DFT results

Crystal & Symmetry & Case & Method & Remark & Conduction-band effective mass [m_0] \\
\hline
rhombohedral HfTiNi₂Si₂ & No. 160 & -1.5% equibiaxial strain in (0001), other strain components zero & DFT (r2SCAN) & - & 0.77 \\
Ba2Ca2PBiS & I4mm & - & DFT (r2SCAN) & - & 0.26 \\
triclinic ScPS₂Se₂ & No. 1 & - & DFT (LDA) & - & 0.81 \\
monoclinic B₂S₂O₉ & No. 5 & - & r2SCAN+D3(BJ) & - & 0.64 \\
orthorhombic CdHgZn₃Se₅ & No. 44 & (001)-plane biaxial strain: +1% & mBJ & - & 0.17 \\
ilmenite CdSnO3 & R-3 & +1.2% uniaxial strain along [1-100] & DFT (PBEsol) & - & 0.16 \\
orthorhombic C₄H₄I₂ZnN₂ & No. 74 & - & TASK & - & 2.03 \\
orthorhombic sodium hydrogen sulfide & No. 67 & - & rSCAN & - & 0.53 \\
monoclinic AsNO & No. 9 & fixed PNO cell & DFT (PBEsol) & - & 0.41 \\
Mg4STe3 & R3m & - & DFT (LDA) & - & 0.22 \\
orthorhombic La₄PdO₈ & No. 65 & - & DFT (PBEsol) & - & 1.56 \\
monoclinic MgSn₂Cl₆ & No. 12 & - & vdW-DF2 & - & 0.63 \\
monoclinic BaPdSe₂O₆ & No. 15 & - & hybrid DFT (HSE06) & doubtful & 2.51 \\
monoclinic Mg₂TaN₃ & No. 15 & +1.5% [010] uniaxial strain & DFT (PBEsol) & - & 0.58 \\
triclinic C₆H₁₂Te₂ & No. 2 & fixed C₆H₁₂Se₂ cell & DFT (r2SCAN) & - & 1.55 \\
monoclinic GaNF & No. 12 & - & r2SCAN+rVV10 & - & 0.82 \\